Computed values

Compound; Space group; Case; Functional; Remark; Result; experiment
Y2VPO8; I-4m2; -; DFT (PBEsol); -; volume 12.5 Å³/atom; -
O3 Ru1 Sr1; Cmcm; neutral Vac_O (5-fold site), 30-atom cell; r2SCAN meta-GGA; -; density of states within about 0.4 eV of the Fermi level 0.576 states/eV per atom; -
Ge5 Si3; Pmm2; neutral Vac_Ge (site 2 of 4), under +0.75% of biaxial strain in the (100) plane ({110} on the underlying cubic axes), 32-atom cell, Ge-rich; DFT (PBEsol); doubtful; defect formation energy 2.67 eV; -
Al1 Ga3 Li4 O8; C2; -; DFT (PBEsol); -; energy of formation -2.24 eV/atom; -
skippenite (Bi2Se2Te); -; -; DFT-LDA; -; energy of formation -0.25 eV/atom; formation enthalpy = -0.265 eV/atom
As1 Fe1 Li1; -; (100)-cut slab, about 8 Å thick; DFT (PBEsol); -; "density of states within about 0.2 eV of the Fermi level 0.689 states/eV per atom; spin polarisation near the Fermi level -30.35 %; largest spin moment on one atom 2.047 μB"; -
rutile MoO2 (0 0 1); -; 6.4 Å film; DFT (PBE); -; density of states within about 0.2 eV of the Fermi level 0.315 states/eV per atom; -
Sc6InAlC2; P4/mmm; -; DFT (PBEsol); doubtful: the average over energy may be far from the value at the Fermi level itself, and can even change the other way; density of states within about 0.4 eV of the Fermi level 0.340 states/eV per atom; -